| Compound | Symmetry | Case | Method | Result | measured |
|---|---|---|---|---|---|
| SiHfO4 | P4/nbm | - | PBEsol | formation enthalpy -3.21 eV/atom | SiHfO4 (hafnon (zircon structure), I41/amd): formation enthalpy = -2050.6 kJ/mol, or -3.5422 eV/atom (298 K, drop solution calorimetry) |
| CoNi3Si8 | Cmmm | Ge at the Si position (Ge_Si) (next to 2 Co, 2 Ni and 6 Si), 1 in every 16 substituted | LDA | energy of substitution 0.70 eV | - |